Calculated properties

Zn8(NH2)3(OH)2F11 [#1], (2 0 -1) surface plane by DFT-r2SCAN -> surface energy 0.30 J/m²
Zr2TiNi2 [#58], (1 0 0) surface plane, without spin polarization by DFT-r2SCAN -> surface energy 1.87 J/m²
Sr8Al12SbO24I [P-43m], (211) surface by DFT-r2SCAN (remark: may be polar) -> surface energy 1.29 J/m²
La4MgAl2O10 [#139], (0 0 1) surface plane by DFT-r2SCAN -> surface energy 1.02 J/m²
(SF6)(F2) [#15], (1 1 -3) surface plane by DFT-r2SCAN -> surface energy 0.02 J/m²
MgGa2I8 [#12], (1 1 1) surface plane by r2SCAN+rVV10 -> surface energy 0.15 J/m²
Ba2WO5 [#62], (1 0 1) surface plane by DFT-r2SCAN -> surface energy 0.51 J/m²
3C-silicon carbide, (1 1 0) surface plane by DFT-r2SCAN -> surface energy 3.19 J/m² [experimental value: SiC (hexagonal, P63mc): mean surface energy = 3 J/m²]